Calculated properties

HSE06-D3(BJ)//r2SCAN+rVV10 gives a neutral In atom on Si's site in clean Si(001)-2×1 covered by a two-atomic-layer Ge overlayer (A = 2.36 nm² per surface cell) (remark: r2SCAN+rVV10 missed its lab check; its electronic state is in doubt) a segregation energy from the ninth to the third atomic layer (between the dimer rows), negative if favourable of -0.65 eV, an E(layer 4, between dimer rows) − E(layer 9) of -0.42 eV and an E(layer 6) − E(layer 9) of -0.09 eV.